rhombohedral ordered Ge₀.₅Si₀.₅Te (R3m, rhombohedral) by r²SCAN => calculated band gap 0.24 eV
cubic Tl₃NbS₄ (I4̄3m, cubic) by r2SCAN+rVV10 => calculated band gap 2.60 eV; vs measured: band gap = 2.58 eV
hexagonal Ba₃MgTe₂S₃ (P6̄2m, hexagonal) by HSE06 => calculated band gap 0.63 eV
orthorhombic CaPbSnTe₃ (Imm2, orthorhombic) by r2SCAN+rVV10 => calculated band gap 1.06 eV